## MnPbZnMgO6 [R3]
DD-RSH-CAM results
net magnetic moment: 0.30 μB/atom

## Fe-Pt-Ni compound Fe3PtNi4 [Cmmm]
WC results
net magnetic moment: 1.45 μB/atom

## UNi2Sn [Fm-3m], (110) surface, 9.0 Å film
DFT (r2SCAN) results
net magnetic moment: 0.48 μB/atom

## MgZn2-type EuMg2
DFT (r2SCAN) results
net magnetic moment: 2.51 μB/atom

## TbPd2Sn [Fm-3m]
vdW-DF2 results
net magnetic moment: 1.47 μB/atom

## MgInVCl6 [P312], (11-20) surface, 9.5 Å film
hybrid DFT (HSE06) results
net magnetic moment: 0.22 μB/atom

## CdNiF4 (cadmium nickel fluoride) [Cmmm], (010) surface, 10.4-Å-thick slab
vdW-DF2 results
net magnetic moment: 0.33 μB/atom

## Nb-Co compound NbCo5 [Cmmm], (100) surface, 7.1-Å-thick slab
DFT-PBEsol results
net magnetic moment: 0.90 μB/atom

## Ba-Eu-Cu-Al compound BaEu2Cu6Al3 [C2/m]
HISS results
net magnetic moment: 1.27 μB/atom

## Li3Cu2O4 [C2/m]
DFT-PBEsol results
net magnetic moment: 0.10 μB/atom

## Sr3MnN3 (strontium manganese nitride) [P6_3/m], (0001) surface, 5.2-Å-thick slab
vdW-DF results
net magnetic moment: 0.14 μB/atom

## USiS [P4/nmm], (100) surface, 5.6-Å-thick slab
DFT-PBEsol results
net magnetic moment: 0.60 μB/atom

## RbTiSe2 (rubidium titanium selenide) [C2/c], (001) surface, 11.0-Å-thick slab
GAM results
net magnetic moment: 0.25 μB/atom

## ZnCuMo2O8 (zinc copper molybdenum oxide) [P-1]
DFT-PBEsol results
remark: doubtful
net magnetic moment: 0.08 μB/atom

## hexagonal Pt3U, (0001) surface, 9.9-Å-thick slab
rVV10 results
net magnetic moment: 0.42 μB/atom

## CsVI3 (cesium vanadium iodide) [P6_3/mmc], (10-10) surface, 13.8-Å-thick slab
PBEsol+U results
remark: not the ground state
net magnetic moment: 0.60 μB/atom